Calculated properties

* CaMnWO6 (P312, trigonal): PBEsol min. optical phonon freq. at Γ (imag. as negative) 81.81 1/cm
* Ti5Rh3 (P4/mmm): MACE-MPA-0 (machine-learned potential) min. optical phonon freq. at Γ (imag. as negative) 73.53 1/cm
* CdHg3Zn3S7 (R3m, rhombohedral): Stillinger-Weber (force field) min. optical phonon freq. at Γ (imag. as negative) 26.64 1/cm
* Co2GaGe (Fm-3m, cubic): PET-OMat-S (machine-learned potential) min. optical phonon freq. at Γ (imag. as negative) 168.3 1/cm
* Rb2CdSi (Cmcm, orthorhombic): SevenNet-l3i5 (machine-learned potential) min. optical phonon freq. at Γ (imag. as negative) 35.10 1/cm
* W2NiPt (Pmmm, orthorhombic): MACE-MPA-0 (machine-learned potential) min. optical phonon freq. at Γ (imag. as negative) 66.92 1/cm
* Al2PAs (Pmn21), +1.2% uniaxial strain along [010]: PBEsol min. optical phonon freq. at Γ (imag. as negative) 62.97 1/cm, average ε∞ 9.014, n∞ (orientational average) 3.002
* Nb2Sn (I4/mmm): PET-MAD-S 1.6 (machine-learned potential) min. optical phonon freq. at Γ (imag. as negative) 150.4 1/cm
* CaYSe2 (P6_3/mmc, hexagonal): SevenNet-l3i5 (machine-learned potential) min. optical phonon freq. at Γ (imag. as negative) 46.12 1/cm
* ScSeCl (Pmmn, orthorhombic): rev-vdW-DF2 min. optical phonon freq. at Γ (imag. as negative) 83.79 1/cm, photon energy at which the absorption coefficient reaches 10 μm⁻¹ 2.282 eV, reflectance R at λ = 589 nm 29.08 %, refractive index n (λ = 589 nm) 3.318, extinction coefficient κ (λ = 589 nm) 0.262, refractive index n (λ = 193 nm) 1.467
* CaInSbSe (R3m, rhombohedral): PBEsol min. optical phonon freq. at Γ (imag. as negative) 31.04 1/cm
* LuTi3C3 (Cc): SevenNet-l3i5 (machine-learned potential) min. optical phonon freq. at Γ (imag. as negative) 82.70 1/cm
* La2TiN2Te2 (I4/mmm): PET-OMAD-S (machine-learned potential) min. optical phonon freq. at Γ (imag. as negative) -49.40 1/cm
* MgZr3N (Pm-3m): MACE-MPA-0 (machine-learned potential) min. optical phonon freq. at Γ (imag. as negative) 138.0 1/cm
* Sc4SiSe3 (Cmmm, orthorhombic): PET-OMat-S (machine-learned potential) min. optical phonon freq. at Γ (imag. as negative) 97.25 1/cm
* ZrNbSi (P-62m, hexagonal): HSE06 min. optical phonon freq. at Γ (imag. as negative) -258.6 1/cm
* MgMn4Ga3 (R-3m): PET-OMat-S (machine-learned potential) min. optical phonon freq. at Γ (imag. as negative) 76.36 1/cm
* MoPdSi (Pnma, orthorhombic): r2SCAN min. optical phonon freq. at Γ (imag. as negative) 89.68 1/cm
* Ir2Pt3Cu2 (R3m): PET-OMat-S (machine-learned potential) min. optical phonon freq. at Γ (imag. as negative) 36.65 1/cm
* Co4MgIn3 (P4/mmm, tetragonal): PBEsol min. optical phonon freq. at Γ (imag. as negative) 79.38 1/cm
* Mg2CuAlTe4 (I-42m): PET-OMat-S (machine-learned potential) min. optical phonon freq. at Γ (imag. as negative) 53.11 1/cm
* NaInCr2O8 (C2/m, monoclinic): SevenNet-l3i5 (machine-learned potential) min. optical phonon freq. at Γ (imag. as negative) 84.55 1/cm
* LuCoAl2 (Cmcm, orthorhombic): PBEsol min. optical phonon freq. at Γ (imag. as negative) 94.17 1/cm
* ZrTa2CrC4 (R3m): MACE-MPA-0 (machine-learned potential) min. optical phonon freq. at Γ (imag. as negative) 89.45 1/cm